Calculated properties

We ran r²SCAN on orthorhombic AgCa2Ni (space group Amm2) and found that its electrons per atom (filled shells, Ni 3d) is 9.2, its band centre from the Fermi level (filled shells, Ni 3d) is -1.08 eV, its electrons per atom (filled shells, Ag 4d) is 9.9 and its band centre from the Fermi level (filled shells, Ag 4d) is -5.30 eV.

We ran r²SCAN on Mg4Pt2InGe (space group P-6m2) and found that its electrons per atom (filled shells, Pt 5d) is 9.2, its band centre from the Fermi level (filled shells, Pt 5d) is -3.81 eV, its electrons per atom (filled shells, In 5s) is 1.4, its band centre from the Fermi level (filled shells, In 5s) is -6.19 eV, its electrons per atom (filled shells, In 5p) is 3.0 and its band centre from the Fermi level (filled shells, In 5p) is -3.09 eV.

When Hf2CoRhBi2 (space group Pm) is calculated with r²SCAN, the electrons per atom (filled shells, Bi 6s) is 1.6, the band centre from the valence band top (filled shells, Bi 6s) is -11.73 eV, the electrons per atom (filled shells, Bi 6p) is 3.6 and the band centre from the valence band top (filled shells, Bi 6p) is -3.61 eV.

We ran r²SCAN on tetragonal CeCs2O4Zn (space group I-4) and found that its electrons per atom (filled shells, Zn 3d) is 9.9, its band centre from the valence band top (filled shells, Zn 3d) is -4.35 eV, its electrons per atom (filled shells, O 2p) is 5.0 and its band centre from the valence band top (filled shells, O 2p) is -1.58 eV.

When rhombohedral B6FeO18Sr6Y (space group R-3) is calculated with r2SCAN+U, the electrons per atom (filled shells, Y 4d) is 1.1, the band centre from the valence band top (filled shells, Y 4d) is -3.25 eV, the electrons per atom (filled shells, Fe 3d) is 5.6, the band centre from the valence band top (filled shells, Fe 3d) is -5.81 eV, the electrons per atom (filled shells, B 2p) is 1.0 and the band centre from the valence band top (filled shells, B 2p) is -4.17 eV.

When tetragonal F8Hg2Pu (space group I-4) is calculated with r2SCAN+U, the electrons per atom (filled shells, Hg 5d) is 9.9, the band centre from the valence band top (filled shells, Hg 5d) is -3.93 eV, the electrons per atom (filled shells, Pu 6d) is 1.1, the band centre from the valence band top (filled shells, Pu 6d) is -3.65 eV, the electrons per atom (filled shells, Pu 5f) is 4.5 and the band centre from the valence band top (filled shells, Pu 5f) is -1.21 eV.

When tetragonal ordered La3In0.5Ga0.5 (space group P4/mmm) is calculated with r²SCAN, the electrons per atom (filled shells, In 5p) is 2.1, the band centre from the Fermi level (filled shells, In 5p) is -1.21 eV, the electrons per atom (filled shells, Ga 4s) is 1.2, the band centre from the Fermi level (filled shells, Ga 4s) is -5.63 eV, the electrons per atom (filled shells, Ga 4p) is 2.1 and the band centre from the Fermi level (filled shells, Ga 4p) is -1.18 eV.

We ran r²SCAN on rhombohedral Al7Mg3Pd2 (space group R-3m) and found that its electrons per atom (filled shells, Pd 4d) is 9.4, its band centre from the Fermi level (filled shells, Pd 4d) is -4.10 eV, its electrons per atom (filled shells, Al 3p) is 2.5 and its band centre from the Fermi level (filled shells, Al 3p) is -3.83 eV.

When trigonal Br2Eu2Se (space group P-3m1) is calculated with r2SCAN+rVV10, the electrons per atom (filled shells, Eu 5d) is 1.3, the electrons per atom (filled shells, Eu 4f) is 6.9, the band centre from the valence band top (filled shells, Eu 4f) is -0.23 eV, the electrons per atom (filled shells, Se 4p) is 4.6, the band centre from the valence band top (filled shells, Se 4p) is -3.73 eV and the electrons per atom (filled shells, Br 4p) is 5.3.

When hexagonal ordered Sr0.5Ca0.5Ni2Si (space group P-6m2) is calculated with r²SCAN, the electrons per atom (filled shells, Ni 3d) is 9.0, the band centre from the Fermi level (filled shells, Ni 3d) is -1.99 eV, the electrons per atom (filled shells, Si 3p) is 3.5 and the band centre from the Fermi level (filled shells, Si 3p) is -3.52 eV.

When orthorhombic AgCN3O2 (space group Pbcm) is calculated with r²SCAN, the electrons per atom (filled shells, N 2p) is 2.9 and the band centre from the valence band top (filled shells, N 2p) is -4.99 eV.

When tetragonal AgBa2NRu (space group P4/mmm) is calculated with r2SCAN+rVV10, the electrons per atom (filled shells, N 2p) is 4.2 and the band centre from the Fermi level (filled shells, N 2p) is -3.95 eV.

When rhombohedral AgGa6Zn8 (space group R-3) is calculated with r²SCAN, the electrons per atom (filled shells, Ag 4d) is 9.8, the band centre from the Fermi level (filled shells, Ag 4d) is -5.48 eV, the electrons per atom (filled shells, Zn 3d) is 10, the band centre from the Fermi level (filled shells, Zn 3d) is -7.66 eV, the electrons per atom (filled shells, Ga 4s) is 1.4 and the band centre from the Fermi level (filled shells, Ga 4s) is -5.96 eV.

We ran r²SCAN on HfTcSn (space group I4/mmm) and found that its electrons per atom (filled shells, Hf 5d) is 2.9, its band centre from the Fermi level (filled shells, Hf 5d) is -2.54 eV, its electrons per atom (filled shells, Tc 4d) is 6.2, its band centre from the Fermi level (filled shells, Tc 4d) is -2.36 eV, its electrons per atom (filled shells, Sn 5s) is 1.4 and its band centre from the Fermi level (filled shells, Sn 5s) is -8.03 eV.

When tetragonal Ag2AuMn (space group I-4m2) is calculated with r²SCAN, the electrons per atom (filled shells, Mn 3d) is 5.4, the band centre from the Fermi level (filled shells, Mn 3d) is -3.69 eV, the electrons per atom (filled shells, Ag 4d) is 9.8, the band centre from the Fermi level (filled shells, Ag 4d) is -5.03 eV, the electrons per atom (filled shells, Au 5d) is 9.7 and the band centre from the Fermi level (filled shells, Au 5d) is -4.78 eV.

We ran r2SCAN+rVV10 on orthorhombic Cd3MgRbSb3 (space group Pmm2) and found that its electrons per atom (filled shells, Rb 4p) is 6.0, its band centre from the valence band top (filled shells, Rb 4p) is -12.05 eV, its electrons per atom (filled shells, Cd 4d) is 10, its band centre from the valence band top (filled shells, Cd 4d) is -9.16 eV, its electrons per atom (filled shells, Sb 5s) is 1.8 and its band centre from the valence band top (filled shells, Sb 5s) is -9.11 eV.

We ran r²SCAN on orthorhombic RuZn5Zr6 (space group Cmmm) and found that its electrons per atom (filled shells, Zr 4d) is 3.4, its band centre from the Fermi level (filled shells, Zr 4d) is -1.98 eV, its electrons per atom (filled shells, Ru 4d) is 7.3, its band centre from the Fermi level (filled shells, Ru 4d) is -2.75 eV, its electrons per atom (filled shells, Zn 3d) is 9.9 and its band centre from the Fermi level (filled shells, Zn 3d) is -7.41 eV.

When LaAu5 (space group P6/mmm) is calculated with r²SCAN, the electrons per atom (filled shells, La 5d) is 2.1, the band centre from the Fermi level (filled shells, La 5d) is -3.27 eV, the electrons per atom (filled shells, La 4f) is 0.2, the band centre from the Fermi level (filled shells, La 4f) is -2.81 eV, the electrons per atom (filled shells, Au 5d) is 9.7 and the band centre from the Fermi level (filled shells, Au 5d) is -4.77 eV.

When tetragonal AlFeRh2 (space group P4/mmm) is calculated with r²SCAN, the electrons per atom (filled shells, Rh 4d) is 8.5, the band centre from the Fermi level (filled shells, Rh 4d) is -3.40 eV, the electrons per atom (filled shells, Fe 3d) is 6.4, the band centre from the Fermi level (filled shells, Fe 3d) is -4.12 eV, the electrons per atom (filled shells, Al 3p) is 2.2 and the band centre from the Fermi level (filled shells, Al 3p) is -4.53 eV.

We ran r²SCAN on CdTeO4 (space group P2/c) and found that its electrons per atom (filled shells, Cd 4d) is 9.9, its band centre from the valence band top (filled shells, Cd 4d) is -5.98 eV, its electrons per atom (filled shells, Te 5s) is 0.7, its band centre from the valence band top (filled shells, Te 5s) is -9.93 eV, its electrons per atom (filled shells, Te 5p) is 1.3 and its band centre from the valence band top (filled shells, Te 5p) is -5.57 eV.

When LaCoGeSi2 (space group I4mm) is calculated with r²SCAN, the electrons per atom (filled shells, Ge 4s) is 1.3, the band centre from the Fermi level (filled shells, Ge 4s) is -8.68 eV, the electrons per atom (filled shells, Ge 4p) is 2.7, the band centre from the Fermi level (filled shells, Ge 4p) is -3.46 eV, the electrons per atom (filled shells, Si 3p) is 2.6 and the band centre from the Fermi level (filled shells, Si 3p) is -3.78 eV.

We ran r²SCAN on rhombohedral CInTi2 (space group R-3m) and found that its electrons per atom (filled shells, C 2p) is 3.4 and its band centre from the Fermi level (filled shells, C 2p) is -3.59 eV.

We ran r²SCAN on rhombohedral GaRh2Y4 (space group R-3m) and found that its electrons per atom (filled shells, Ga 4p) is 2.4 and its band centre from the Fermi level (filled shells, Ga 4p) is -2.01 eV.

When orthorhombic Ca6Ga5 (space group Immm) is calculated with r²SCAN, the electrons per atom (filled shells, Ga 4s) is 1.6, the band centre from the Fermi level (filled shells, Ga 4s) is -5.77 eV, the electrons per atom (filled shells, Ga 4p) is 2.9 and the band centre from the Fermi level (filled shells, Ga 4p) is -1.29 eV.

We ran r²SCAN on monoclinic CrOSe2U (space group C2/m) and found that its electrons per atom (filled shells, Cr 3d) is 4.6, its band centre from the Fermi level (filled shells, Cr 3d) is -2.79 eV, its electrons per atom (filled shells, U 6d) is 1.5, its band centre from the Fermi level (filled shells, U 6d) is -4.79 eV, its electrons per atom (filled shells, U 5f) is 3.1 and its band centre from the Fermi level (filled shells, U 5f) is -0.58 eV.

When Tl2Np2PuS6 (space group C2/m) is calculated with r2SCAN+rVV10, the electrons per atom (filled shells, Pu 6d) is 2.2, the electrons per atom (filled shells, Pu 5f) is 5.2, the band centre from the Fermi level (filled shells, Pu 5f) is -1.41 eV, the electrons per atom (filled shells, S 3p) is 4.5 and the band centre from the Fermi level (filled shells, S 3p) is -2.98 eV.

When trigonal Cl6GaTlU (space group P-31c) is calculated with r2SCAN+U, the electrons per atom (filled shells, Tl 6s) is 2.0, the band centre from the valence band top (filled shells, Tl 6s) is -3.94 eV, the electrons per atom (filled shells, Tl 6p) is 0.6, the electrons per atom (filled shells, Ga 4s) is 2.0, the band centre from the valence band top (filled shells, Ga 4s) is -2.79 eV and the electrons per atom (filled shells, Ga 4p) is 0.8.

When rhombohedral HNpO (space group R-3m) is calculated with r²SCAN, the electrons per atom (filled shells, H 1s) is 1.1 and the band centre from the valence band top (filled shells, H 1s) is -4.07 eV.

We ran r²SCAN on Y3InN (space group Pm-3m) and found that its electrons per atom (filled shells, N 2p) is 4.1 and its band centre from the Fermi level (filled shells, N 2p) is -4.01 eV.

We ran r2SCAN+rVV10 on orthorhombic BiFK4 (space group Cmcm) and found that its electrons per atom (filled shells, K 3p) is 6.0, its band centre from the valence band top (filled shells, K 3p) is -15.01 eV, its electrons per atom (filled shells, Bi 6s) is 1.8, its band centre from the valence band top (filled shells, Bi 6s) is -9.13 eV, its electrons per atom (filled shells, Bi 6p) is 4.7 and its band centre from the valence band top (filled shells, Bi 6p) is -0.55 eV.

We ran r2SCAN+rVV10 on triclinic C14H15N3O4S (space group P-1) and found that its electrons per atom (filled shells, N 2p) is 3.0, its band centre from the valence band top (filled shells, N 2p) is -6.59 eV, its electrons per atom (filled shells, S 3p) is 4.4 and its band centre from the valence band top (filled shells, S 3p) is -1.12 eV.

We ran r²SCAN on hexagonal C2MnSc (space group P63/mmc) and found that its electrons per atom (filled shells, Sc 3d) is 1.8, its band centre from the Fermi level (filled shells, Sc 3d) is -3.32 eV, its electrons per atom (filled shells, Mn 3d) is 5.6, its band centre from the Fermi level (filled shells, Mn 3d) is -2.98 eV, its electrons per atom (filled shells, C 2p) is 3.4 and its band centre from the Fermi level (filled shells, C 2p) is -5.12 eV.